formula; symmetry; case; experiment; functional; remark; result
Zr5Pt2In4; Pnnm, No. 58; -; -; r2SCAN; -; bulk modulus K 119 GPa
Cu15TaNb4S20; P-42m, No. 111; (001) slab; -; r2SCAN; -; E_surf 0.49 J/m2
K4GaNbN4; Pban, No. 50; -; -; PBEsol; -; "D_calc 3.44 g cm⁻³; E_compound − E_competing phases 101 meV atom⁻¹"
ZnInGeN3; P21; -; -; DD-r2SCANH with spin-orbit coupling; -; computed electronic band gap 2.32 eV
PdTi5Te10; Cm, No. 8; -; -; r2SCAN; -; computed electronic band gap 0.00 eV
Hf3Pd2CuInSn2; P3m1, No. 156; neutral copper vacancy defect; -; r2SCAN; -; net moment change per monovacancy (ΔM_vac) 0.00 μB
MgMo9Zn7Al18Ge; P1, No. 1; (100) slab; -; r2SCAN; -; E_surf 1.48 J/m2
AgTaO3 (silver tantalate); R-3c, No. 167; -; AgTaO3 (perovskite type): density 9.244 g/cm³ (X-ray cell volume); r2SCANh; -; "computed minimum direct band gap 3.30 eV; computed band gap with SOC 3.15 eV; D_calc 9.28 g cm⁻³; E_compound − E_competing phases -6 meV atom⁻¹"
NiB; P42/nmc; -; -; r2SCAN; -; magnetic moment 0.00 μB per atom
Ba2OTe; P4/nmm, No. 129; -; -; HSE06; -; formation enthalpy -2.35 eV atom⁻¹
BeSi2CN2; I-4m2, No. 119; -; -; HSE06; -; magnetic moment 0.00 μB per atom
Lu2HfS5; C2/m, No. 12; -; -; r2SCAN+D4; -; atomic volume 23.5 A^3/atom
Pb7LaGdTh7Cl48; P3, No. 143; -; -; r2SCAN+rVV10; -; atomic volume 31.0 A^3/atom
Ca3Al2Si3O12; Ia-3d, No. 230; -; -; HSE06; -; computed electronic band gap 7.06 eV
Co2Mn3O8; P4_332, No. 212; -; -; r2SCAN+U; -; bulk modulus K 159 GPa
Hf13Ge2N12; R-3m, No. 166; (0001) slab; -; r2SCAN; -; work function φ 5.46 eV
KB9As2P8; C222, No. 21; -; -; HSE06; -; computed minimum direct band gap 2.07 eV
Ba2Mg2Sb2Te; R-3m; (01-18) surface; -; r2SCAN+rVV10; -; E_surf 0.59 J/m2
Ca3SiO; Pnma; (120) surface; -; r2SCAN; -; E_surf 1.01 J/m2
Mg2HgTe3; Cc; -; -; r2SCAN+rVV10; -; atomic volume 33.8 A^3/atom
K3Al12O4N10; P-42m, No. 111; -; -; r2SCAN+rVV10; -; atomic volume 15.3 A^3/atom
Ca2Lu3GaSi2O12; I4_1/acd, No. 142; (110) slab; -; r2SCAN; -; E_surf 1.71 J/m2
In4Nb3O6; P2_1/m, No. 11; -; -; r2SCAN+rVV10; -; formation enthalpy -1.82 eV atom⁻¹
Ba2PdGeO6; Fm-3m, No. 225; neutral oxygen vacancy defect; -; r2SCAN+rVV10; -; net moment change per monovacancy (ΔM_vac) 0.00 μB
Ca16Hf15TeO48; P1; -; -; r2SCAN; -; computed electronic band gap 3.28 eV
Ru3Ir; R-3m; -; -; r2SCAN; -; magnetic moment 0.00 μB per atom
PbCdTeO6; P312, No. 149; -; -; r2SCAN+rVV10; -; formation enthalpy -1.16 eV atom⁻¹
Er2RhB6; Pbam, No. 55; -; -; r2SCAN; 4f moments left out; magnetic moment 0.00 μB per atom
Sr3BiCuTi3O12; Cc, No. 9; -; -; r2SCAN; -; formation enthalpy -2.80 eV atom⁻¹
RbSn30MoSe32; P1; -; -; r2SCAN+rVV10; -; formation enthalpy -0.48 eV atom⁻¹
Hf2GeN; P6_3/mmc, No. 194; neutral germanium vacancy defect, germanium-rich environment; -; r2SCAN; -; E_form 1.73 eV
Bi3SbS6; P2_1/m, No. 11; -; -; r2SCAN+D4; -; bulk modulus K 34 GPa